Crystal; Space group; Functional; Formation energy [eV per atom]; expt.
disodium ditungstate; Pnma, no. 62; r2SCAN; -2.33; Na2W2O7 (Cmce): formation enthalpy -574.8 kcal/mol (298 K)
LiBaN2; Amm2, no. 38; r2SCAN; -0.40; -
MgZn2-type ScTc2; -; r2SCAN; -0.33; -
Y2MnTe7; Cmmm, no. 65; r²SCAN+rVV10; -0.94; -
InAl4N5; P21; r²SCAN+rVV10; -1.36; -
hafnium molybdate; C2/m, no. 12; vdW-DF3-opt2; -2.51; -
Rb2Ru2Re4Te11; C2/c; r2SCAN; -0.36; -
Be4Sc2CO2N2; I4/mmm, no. 139; r2SCAN; -1.79; -
Ba4Ca2LaAgHf8O24; Pm; r2SCAN; -3.51; -
CdIn3AsSe4; P1, no. 1; r²SCAN+rVV10; -0.63; -
Si3As4O12; I-43d, no. 220; r²SCAN+rVV10; -2.08; -
pyrite-type nickel diarsenide; -; r2SCAN; -0.26; -
Sc2Mo2C3; C2/m, no. 12; r2SCAN; -0.53; -
Ca3OsN3; Cmcm; r2SCAN; -0.88; -
KYMg2S4; R-3m, no. 166; HSE06; -1.80; -
orthorhombic germanium(II) sulfide; -; r²SCAN+D4; -0.27; formation enthalpy -69 kJ/mol (298 K)
KCu4Sb2; R-3m, no. 166; r²SCAN+rVV10; -0.16; -
OsTe2; Pnnm; r2SCAN; -0.15; -
RuBe2Si; P4/mmm, no. 123; PBEsol; -0.33; -
TiVO2; Pbcm, no. 57; r²SCAN+U; -2.31; -
Ti2WC3; P-3m1, no. 164; r2SCAN; -0.67; -
GeSiAs2; Cm; r2SCAN; -0.09; -
In7GaSe8; R3m, no. 160; r2SCAN; -0.68; -
La2AcTaNb2O12; Cmc2_1, no. 36; r2SCAN; -3.44; -
LiMg6B2; P-6m2, no. 187; PBEsol; -0.04; -
Sr2CdSb2; Cmc2_1, no. 36; r²SCAN+rVV10; -1.03; -
PdCu3Al8; Pm-3m, no. 221; r2SCAN; -0.32; -
Y6Sc7Te14; R-3; r2SCAN; -1.43; -
LaZnGa2AlP4O; P63mc; HSE06; -1.15; -
AgScS2; Fd-3m; r²SCAN+rVV10; -1.41; -
Ni2Si; P-62m; r2SCAN; -0.53; Ni2Si (Pnma): formation enthalpy -33.6 kcal/mol (298 K)
Cu4Zn3Ga; Im-3m; r2SCAN; -0.10; -